DFT results

r2SCAN+U+rVV10 predicts that C4H6MnO5 (space group Pna2_1) has a splitting between the top valence band and the next same-spin band of 0.00 eV.
r2SCAN gives InS5Sr2Ti (space group Cmc2_1) a splitting between the top valence band and the next same-spin band of 1.54 eV.
r2SCAN gives MgMnO8Pa2 (space group C2) a splitting between the top valence band and the next same-spin band of 0.05 eV.
r2SCAN+U gives MgFeVMo3O14 (space group P21) a splitting between the top valence band and the next same-spin band of 0.11 eV.
r2SCAN gives InO6RuSb (space group P4_2nm) a splitting between the top valence band and the next same-spin band of 0.20 eV.
r2SCAN+U predicts that Co3F6O6Sb4 (space group R3) has a splitting between the top valence band and the next same-spin band of 0.00 eV.
r2SCAN predicts that KO8Os2Tl (space group C2/m) has a splitting between the top valence band and the next same-spin band of 2.58 eV.
r2SCAN+U gives CoO6PbPu (space group P-31c) a splitting between the top valence band and the next same-spin band of 0.20 eV.
r2SCAN+rVV10 predicts that Li4MnSe7Sn2 (space group Cc) has a splitting between the top valence band and the next same-spin band of 0.01 eV.
r2SCAN+U gives Cs2MnO4Sn (space group I-4) a splitting between the top valence band and the next same-spin band of 0.34 eV.
r2SCAN+rVV10 gives Na2PaSe6Sr3 (space group C2/m) a splitting between the top valence band and the next same-spin band of 1.72 eV and a depth of the opposite-spin valence-band top below the VBM of 1.64 eV.
r2SCAN+U gives NaVO(PO4) (space group P21/c) a splitting between the top valence band and the next same-spin band of 0.07 eV.